We ran transition-state theory on r²SCAN+rVV10 on the etch step (*NH)SiF3 + H2O(g) → *NH2 + SiF3(OH)(g) (H2O breaking the last Si-N back bond) on OH-terminated SiO2(101) (α-cristobalite, single silanols, 4.9 OH nm⁻²) (supercell cross-section 1.63 nm²) (remark: this method missed its lab check on barriers; the reference surface relaxed to a lower form) and found that its log10 of the rate of crossing the barrier in s⁻¹ (from the gas at 1 Torr, per free site, 25 °C) is -9.0, its log10 of the rate of crossing the barrier in s⁻¹ (from the gas at 1 Torr, per free site, 250 °C) is -4.5 and its log10 of the rate of crossing the barrier in s⁻¹ (from the gas at 1 Torr, per free site, 600 °C) is -2.0.

We ran binary-encounter-Bethe (BEB) theory on Hartree-Fock orbitals with an ωB97M-V threshold on gaseous MnCp(CO)2(NCMe) (name: (acetonitrile)dicarbonyl(cyclopentadienyl)manganese) (remark: not checked against measurements) and found that its total electron-impact ionization cross section at 8 eV is 0.258 Å², its total electron-impact ionization cross section at 10 eV is 1.07 Å², its total electron-impact ionization cross section at 12 eV is 2.09 Å², its total electron-impact ionization cross section at 15 eV is 3.73 Å², its total electron-impact ionization cross section at 20 eV is 8.07 Å² and its total electron-impact ionization cross section at 30 eV is 15.9 Å².

We ran HSE06 on Li on Zr's site in ZrO2 [P42/nmc] (remark: the host's gap may be too narrow) and found that its transition level above valence band (+3/+2) is 0.90 eV and its transition level below conduction band (+3/+2) is 4.81 eV.

When gaseous RuO2I (name: iododioxoruthenium) is calculated with G0W0@ωB97X-D3(BJ)//ωB97X-D3(BJ) (remark: not checked against measurements), the binding energy of occupied level 7 (counted from the highest, with levels of like energy grouped) is 12.5 eV, the binding energy of occupied level 8 (counted from the highest, with levels of like energy grouped) is 13.2 eV, the binding energy of occupied level 9 (counted from the highest, with levels of like energy grouped) is 13.9 eV, the binding energy of occupied level 10 (counted from the highest, with levels of like energy grouped) is 14.0 eV, the binding energy of occupied level 11 (counted from the highest, with levels of like energy grouped) is 15.1 eV and the binding energy of occupied level 12 (counted from the highest, with levels of like energy grouped) is 15.5 eV.

We ran HSE06 on r²SCAN geometries on a Ga atom (bonded to 4 O; 2.65 Å from the defect) at interstitial H (charge -1; as a hydroxyl; nearest metals Zn at 2.4 Å, Ga at 2.4 Å, Zn at 2.5 Å, Zn at 2.6 Å and Ga at 2.6 Å) in In-Ga-Zn oxide (amorphous, 1:3:6 metal atomic ratio) (remark: such values missed their lab check; a learned potential made the glass; metals trap two of the electrons, and in HSE06 such forms are almost never as stable as charge +1; includes a lasting rearrangement of the glass) and found that its quadrupole coupling C_Q of ⁷¹Ga is 17.5 MHz.

We ran LAK on r²SCAN geometries on an O atom (neighbours Zn at 1.99 Å (which has 4 O), Zn at 1.99 Å (3 O), Zn at 2.01 Å (4 O), In at 2.29 Å (6 O); 2.37 Å from the defect) at an O vacancy holding two H (charge 0; as two H on metals; the missing O was bonded to 4 Zn; nearest metals Zn at 1.9 Å, Zn at 1.9 Å, Zn at 1.9 Å, Zn at 2.2 Å and Ga at 3.5 Å) in In-Ga-Zn oxide (amorphous, 5:1:6 metal atomic ratio) (remark: such values missed their lab check; a learned potential made the glass) and found that its quadrupole coupling C_Q of ¹⁷O is -2.00 MHz and its field-gradient asymmetry η is 0.46.

We ran HSE06 on r²SCAN geometries on a Zn atom (bonded to 3 O and 1 H; to 4 O without the defect; 1.59 Å from the defect) at an O vacancy holding one H (charge -1; as H on metal; the missing O was bonded to 1 In, 1 Ga and 2 Zn; nearest metals Zn at 1.6 Å, Ga at 1.7 Å, Zn at 2.0 Å, In at 2.6 Å and Zn at 3.2 Å) in In-Ga-Zn oxide (amorphous, 4:2:3 metal atomic ratio) (remark: such values missed their lab check; a learned potential made the glass; it may ionize in a larger cell; metals trap two of the electrons, and in HSE06 such forms are almost never as stable as charge +1) and found that its quadrupole coupling C_Q of ⁶⁷Zn is 13.8 MHz.

When the W–vacancy complex (WHf–VO) in baddeleyite-type HfO2 (at the O site with 3 Hf neighbors (average distance 2.08 Å), spin moment 3 μB in the -1 charge state and 2 μB in the -2 charge state) is calculated with r²SCAN (remark: the spin is unsure), the mass-weighted displacement ΔQ between the charge states (-1/-2) is 2.73 amu^½ Å and the largest displacement of an atom between the charge states (-1/-2) is 0.15 Å.

We ran r²SCAN on an extra B atom in amorphous Ti42Si8N50 (in one cell, at the highest saddle of the easiest endless path, with nearby atoms N 1.50, N 1.55, Ti 2.24, Ti 2.44, Ti 2.44, Ti 2.46, Ti 2.83 Å away) (remark: a learned potential made the glass) and found that its Bader charge of B is 1.09 e, its rough partial volume of B is -0.3 Å³ and its largest displacement of a host atom (one of N) is 0.49 Å.

We ran r²SCAN+rVV10 on polar orthorhombic HfO2 with Sn substituting for 6.25% of the cations ((111) thin film, in-plane biaxial strain -2%, one Hf30Sn2O64 quasirandom supercell, homogeneous ferroelectric switching with the path passing through the tetragonal polymorph) (remark: not checked against measurements) and found that its switching barrier is 65.8 meV per formula unit, its energy of the reversed state relative to the start, with the dopants left in place is -2.8 meV per formula unit, its spontaneous polarization (half the charge switched along c) is 57.0 μC/cm² and its spontaneous polarization (normal to the film) is 34.0 μC/cm².

When an Al atom (in C2H6Al; bonded to 2 C, and to 2 As of the surface) of the adsorbed product of the step AlMe3 → AlMe2* + Me* on clean (110) surface of InAs (adsorbed at a surface density of 0.64 × 10¹⁴ per cm²) is calculated with HSE06 ΔSCF on r²SCAN+rVV10 geometries (remark: its lab check passed, but had no case like this; its calibration, in a metal, may not carry over; the product may have lower forms), the core-level Al 2p3/2 binding energy (from the vacuum level of the adsorbate-free surface, calibrated to one measured line) is 77.80 eV.

We ran PBEsol on a random distribution of Mg on the Mo sublattice of Mo [#229] (3.0 defects per 100 lattice sites) and found that its root-mean-square displacement of the atoms from their lattice sites is 0.03 Å and its largest principal strain against the perfect crystal at equal volume (in any cell, uncertain by up to 2 points) is 0.1 %.

We ran PBE0-D3(BJ)/SMD//B3LYP-D4 on the aqueous cleavage of the Si-O bond of Si(OH)2F-OSiH3 (a cluster model of SiO2) by water (4 further explicit waters, in pure water, associative path) (remark: this method missed its lab check; in ωB97M-V/SMD it lies below a neighboring minimum, so is no barrier from that side) and found that its Gibbs energy of the second transition state relative to the separated reactants (H transfer, 25 °C) is 37.6 kJ/mol.

When a C atom (in C6H14N; bonded to H, N and 2 C; C-N 1.50 Å, C-C 1.53 to 1.54 Å) of the adsorbed product of the step SiH3(NiPr2) → SiH3* + NiPr2* on 0.5 ML O(3-fold hollow)/W(110)-(2×1) (adsorbed at a surface density of 0.88 × 10¹⁴ per cm²) is calculated with r²SCAN+rVV10 (remark: the product may have lower forms), the bond length C-H is 1.13 Å and the height above the adsorbate-free surface's top heavy atom is 1.6 Å.

We ran HSE06 on an adatom of Pt on free-standing monolayer 1T-ZrSe2 (remark: depends on the cell's size; such values missed their lab check) and found that its transition level above valence band (+2/0) is -0.12 eV, its transition level below conduction band (+2/0) is 1.32 eV, its transition level relative to the vacuum level (+2/0) is -6.29 eV, its transition level above valence band (-1/-2) is 1.52 eV, its transition level below conduction band (-1/-2) is -0.31 eV and its transition level relative to the vacuum level (-1/-2) is -4.66 eV.

We ran rev-vdW-DF2//r²SCAN+rVV10 on the etch step *NH + HBr(g) → Br (on 3 Mo) + *NH-H (HBr splitting its H-Br bond; once the site has reacted with 1 HBr) on adsorbate-free β-Mo2N(001) (1.44 nm^2 surface supercell) (remark: not checked against measurements; a barrierless path may exist; a higher saddle may lie on the way; a lower path may exist; its electronic state is in doubt; r2SCAN+rVV10's magnetism here may be an artefact; the saddle covers only a later part of the step; the saddle covers only part of the step; the surface is metastable, as it has a lower form) and found that its reverse barrier is 0.77 eV.

We ran DD-PBE0 on HSE06 geometries on Cd on In's site in bixbyite In2O3 [Ia-3] (charge +1, spin 1, on the In site with 6 O at a mean 2.19 Å, about C2 symmetry, nucleus: Cd with 6 O at 2.15 to 2.36 Å, part of the defect, 2.34 Å from the atom with the most spin) (remark: a lower, rearranged state exists) and found that its net spin on the atom (in its Voronoi cell) is 0.072 electrons.

We ran rev-vdW-DF2 on an ordered monolayer of the carboxylic acid C12H24O2 (R-COOH → RCOO* + ½ H2, R = undecyl) on bare NiAl(110) (3.46 molecules per nm², 2 per cell) and found that its number of gauche bonds in the tails is 0 per cell, its mean number of bonds to the surface is 2 per molecule and its mean bond length from the molecule's O to the surface's Al is 1.90 Å.

When Si-site Zn (ZnSi) in 3C-SiC [#216] (3C polytype, charge -1, spin 1/2, about C3v symmetry, nucleus: C with 4 Si at 1.88 to 1.90 Å, 2.93 Å from the atom with the most spin, mean of 3 alike) is calculated with PBEsol on HSE06 geometries, the isotropic ¹³C hyperfine coupling a is 10.0 MHz, the axial ¹³C hyperfine coupling b (A∥ = a + 2b) is 4.99 MHz and the net spin on the atom (in its Voronoi cell) is 0.046 electrons.

When gaseous MoOF (name: fluorooxomolybdenum) is calculated with G0W0@ωB97X-D3(BJ)//ωB97X-D3(BJ) (remark: not checked against measurements), the binding energy of occupied level 7 (counted from the highest, with levels of like energy grouped) is 15.2 eV, the binding energy of occupied level 8 (counted from the highest, with levels of like energy grouped) is 16.0 eV, the binding energy of occupied level 9 (counted from the highest, with levels of like energy grouped) is 28.4 eV and the binding energy of occupied level 10 (counted from the highest, with levels of like energy grouped) is 35.5 eV.

We ran HISS on an H interstitial near where SiO2 meets the (1-100) face of GaN (within amorphous SiO2, 0.1 Å off interface 1, attached to 1 N in charge state q = +1, to 1 N in charge state q = -1) (remark: one site in one model; shallow levels aren't counted; the H stays a proton, with its electrons on the stack's own atoms; its depth differs with its charge) and found that its stable charge with the Fermi level at the VBM of GaN is 1 e and its stable charge with the Fermi level at the CBM of GaN is -1 e.

When the band of the umbrella of CH3 bonded to C (mixed with the wag of CH2 bonded to C and N; 3 modes per cell) at the reacting site after the step Ge-H* + Hf(NEtMe)4 → Ge-Hf(NEtMe)3* + HNEtMe on H-saturated Ge(100)-2×1 (two H per dimer, one on each Ge) (supercell cross-section 1.3 nm²) is calculated with PBEsol (remark: not checked against measurements; the product may have lower forms), the infrared intensity (per cell, field normal to the surface) is 20 km/mol.

We ran r²SCAN+rVV10//rev-vdW-DF2 on CHCHO* dissociation to CHCO* + H* at the (100) surface of rhodium (remark: not checked against measurements) and found that its reaction energy (each species adsorbed separately) is -0.09 eV.

We ran r²SCAN on polar orthorhombic (Pca21) Hf0.5Zr0.5O2 with Lu on 6.25% of the cation sites and compensating vacancies on 1.56% of the O sites (on a (001) polar-phase template at -2% epitaxial strain, in its own energetically favored orientation, one Hf15Zr15Lu2O63 quasirandom configuration) (remark: not checked against measurements) and found that its shortest edge of the pseudocubic cell is 4.960 Å, its middle edge of the pseudocubic cell is 5.166 Å and its longest edge of the pseudocubic cell is 5.294 Å.

When iodine trapped by the carbon vacancy in TiC [#225] (I coordinated by 6 Ti and 12 C, vacancy formation energy included, I referenced to I2 gas and removed C to elemental C) is calculated with r²SCAN (remark: not checked against measurements; the small cell strains the trapped impurity, raising its energy), the solution energy (without zero-point energy) is 6.61 eV and the solution energy (with zero-point energy) is 6.64 eV.

We ran B3LYP-D4/C-PCM on the transition state in the aqueous oxidation of the Ge-H bond of GeH2(GeH3)-H (a cluster model of germanium) by H2O2 with HF (3 further explicit waters, etchant at 1 mol/L, its parts already together, one-step oxidation; at this point: Ge-O forms, H-O forms, Ge-H breaks, O-O breaks and H transfer) and found that its Ge-H distance (bond to the leaving group) is 1.644 Å, its magnitude of the imaginary frequency is 980 cm-1, its Ge-O distance (forming bond) is 2.989 Å and its angle between the forming bond and the bond to the leaving group is 8 degrees.

We ran r²SCAN on an interfacial Si dangling bond with two Si and one Ge neighbours at HfO2/SiO2 on Si0.75Ge0.25(001) coherently strained to Si (0.4 Å into the Si0.75Ge0.25 from interface 1, the upper (001) face of Si0.75Ge0.25 against SiO2, total charge 0, reaction: Si-H + H2O → Si-OH + H2) (remark: one path at one site in one model; more than one step, with one saddle converged; the products have a lower arrangement; only H's modes are counted; not checked against measurements) and found that its zero-point correction to the forward barrier (with hydrogen) is -0.141 eV, its zero-point correction to the forward barrier (with deuterium) is -0.100 eV, its zero-point correction to the reverse barrier (with hydrogen) is -0.036 eV, its zero-point correction to the reverse barrier (with deuterium) is -0.026 eV, its zero-point correction to the reaction energy (with hydrogen) is -0.105 eV and its zero-point correction to the reaction energy (with deuterium) is -0.074 eV.

When a shorted capacitor of wurtzite Al0.67Sc0.33N (0001) on Pt(111) and under Zr-ended ZrN(111) (8 cation planes thick, ordered alloy with zigzag chains of the rarer cation, fcc Pt and rock-salt ZrN strained to fit the film, abrupt single-domain model) is calculated with r²SCAN+rVV10 (remark: not checked against measurements; such voltages were far off in lab checks, mostly with the wrong sign), the built-in voltage (top electron barrier minus bottom, at zero displacement field) is -1.27 V.

When Ni substituting for Al at the RuAl(110)/Si-terminated 3C-SiC(111) coincidence interface (one solute per 1.64 nm² of interface, lattice-matched at 13:20 surface cells with a 16.1° twist, mismatch strain of 0.8% and -1.3% taken up by SiC) is calculated with PBEsol (remark: not checked against measurements; an idealized interface, with no sites tried inside the SiC), the segregation energy from a substitutional site in bulk RuAl (negative if bound) (most stable site) is -0.83 eV.

When N on O's site in cubic Sc2O3 [Ia-3] (net spin 1 μB at charge +4 and 2 μB at charge +3, in a metastable form at charge +3) is calculated with DD-r²SCAN (remark: it has rearranged away from the named sites; one charge is never the lowest (negative U)), the transition level above valence band (+4/+3) is 3.84 eV and the transition level below conduction band (+4/+3) is 2.87 eV.

We ran HSE06 on r²SCAN geometries on an O atom (neighbours Zn at 1.87 Å (which has 2 O), Zn at 1.92 Å (4 O), In at 2.11 Å (6 O); 3.26 Å from the defect) at an O vacancy holding one H (charge 0; as H on metal; the missing O was bonded to 1 In and 2 Zn; nearest metals Zn at 1.8 Å, Zn at 1.9 Å, In at 2.7 Å, Zn at 3.2 Å and Zn at 3.7 Å) in amorphous In-Zn oxide (In:Zn = 1:1) (remark: a learned potential made the glass; this form is never the stable one in HSE06) and found that its net s spin on the atom (in its PAW sphere) is 0.002 electrons and its net p spin on the atom (in its PAW sphere) is 0.036 electrons.

When an O atom (bonded to 3 Ga; 2.75 Å from the defect) at an O vacancy (charge +2; the missing O was bonded to 2 Ga and 1 Zn; nearest metals Ga at 2.2 Å, Zn at 2.5 Å, Ga at 2.9 Å, Ga at 3.0 Å and Ga at 3.2 Å) in In-Ga-Zn oxide (amorphous, 1:4:1 metal atomic ratio) is calculated with r²SCAN (remark: such values missed their lab check; a learned potential made the glass; includes a lasting rearrangement of the glass), the quadrupole coupling C_Q of ¹⁷O is 6.08 MHz and the field-gradient asymmetry η is 0.52.